DFT results

Zr2CuN (Cmcm, No. 63)
functional: r2SCAN meta-GGA
real part of the dielectric function at 633 nm: -3.5
absorptive part ε2 of the complex permittivity for 633 nm light: 17

BaPdGe2 (Cmcm, No. 63)
functional: r2SCAN meta-GGA
real part of the dielectric function at 633 nm: -1.8
absorptive part ε2 of the complex permittivity for 633 nm light: 12

V4SiC3 (P63/mmc, No. 194)
functional: r2SCAN meta-GGA
real part of the dielectric function at 633 nm: 1.6
absorptive part ε2 of the complex permittivity for 633 nm light: 17

SrNiSi3 (I4mm, No. 107)
functional: r2SCAN meta-GGA
real part of the dielectric function at 633 nm: 3.5
absorptive part ε2 of the complex permittivity for 633 nm light: 15

MgAu3Zn2 (P4/mmm)
functional: r2SCAN meta-GGA
real part of the dielectric function at 633 nm: -16
absorptive part ε2 of the complex permittivity for 633 nm light: 22

MgAg2Sb (I4/mmm, No. 139)
functional: r2SCAN meta-GGA
real part of the dielectric function at 633 nm: -7.4
absorptive part ε2 of the complex permittivity for 633 nm light: 16

Hf3PtAl3Ge2 (P-62m, No. 189)
functional: r2SCAN meta-GGA
real part of the dielectric function at 633 nm: 7.0
absorptive part ε2 of the complex permittivity for 633 nm light: 24

Eu2IrGa3 (P63/mmc, No. 194)
functional: r2SCAN meta-GGA
real part of the dielectric function at 633 nm: 3.5
absorptive part ε2 of the complex permittivity for 633 nm light: 18

Nb4SiC2S (P-6m2, No. 187)
functional: r2SCAN meta-GGA
real part of the dielectric function at 633 nm: -5.0
absorptive part ε2 of the complex permittivity for 633 nm light: 19

ytterbium (Fm-3m, No. 225)
functional: r2SCAN meta-GGA
real part of the dielectric function at 633 nm: -4.9
absorptive part ε2 of the complex permittivity for 633 nm light: 17

Y2NiPt4Si3 (P-4m2, No. 115)
functional: r2SCAN meta-GGA
real part of the dielectric function at 633 nm: -2.3
absorptive part ε2 of the complex permittivity for 633 nm light: 15

Ba4RhO2 (Cmcm, No. 63)
functional: r2SCAN+rVV10
real part of the dielectric function at 633 nm: 4.2
absorptive part ε2 of the complex permittivity for 633 nm light: 16